Calculated properties

* bare Ru(0001) versus methylated amorphous SiO2 (a model of SiOCH), with 2.8 Si-CH3 and 1.4 OH per nm², initial uptake of bis(cyclopentadienyl)ruthenium after the inhibitor acetic acid (100 Pa; a layer with a one-molecule gap in each cell wherever it stays, which leaves SiOCH with none), precursor at 10 Pa: transition-state theory on rev-vdW-DF2//r2SCAN+rVV10 (no better than guessing on published processes) (remark: this method missed its lab check on sticking probabilities; first steps on ideal surfaces, not a film's selectivity; one patch of a glass that a learned potential made; the slab may have a lower form; this approach missed its lab check on selectivity; uptake on Ru(0001) is rough; uptake on SiOCH may be too low) log10 of the ratio of the uptake rate on Ru(0001) to that on SiOCH at 150 °C -10.7, log10 of the ratio of the uptake rate on Ru(0001) to that on SiOCH at 250 °C -9.6, log10 of the ratio of the uptake rate on Ru(0001) to that on SiOCH at 350 °C -8.6